Simulation summary

- Ni4Fe4CoPd5 (Pm, no. 6): GGA-PBEsol calculated bandgap energy 0.00 eV
- TaMnRh6 (P4/mmm, no. 123): r2SCAN+rVV10 DOS within ~0.4 eV of E_F 0.876 states/eV per atom, spin polarization ratio near the Fermi energy 14.57 %, maximum local spin moment 3.899 Bohr magnetons
- (001) TaPt2 surface (Immm, no. 71), 12.7 Å film: vdW-DF-cx DOS within ~0.2 eV of E_F 0.847 states/eV per atom
- SrAg2BiF8 (P-1, no. 2), neutral fluorine monovacancy (next to 1 Ag, 1 Bi and 1 Sr), 36-atom cell: r2SCAN+SOC (remark: doubtful: the average over energy may be far from the value at the Fermi level itself, and can even change the other way) DOS within ~0.4 eV of E_F 0.522 states/eV per atom
- (001) CdGeO3 surface (C2/c, no. 15), 7.9 Å film: r²SCAN IP 6.78 eV
- TaNbCSe2 (P3m1), sheet, 1 layer: MS-B86bl (remark: doubtful: the differences between the cells may be largely numerical noise or rounding) E_vac − E_F 4.92 eV
- (100) IrPdGe2 surface (Pmn2_1, no. 31), 3.6 Å film: HSE calculated bandgap energy 0.00 eV
- Li2RaGeSe4 (I-42m, no. 121): PET-MAD-S 1.6 (machine-learned potential) K_0 40 GPa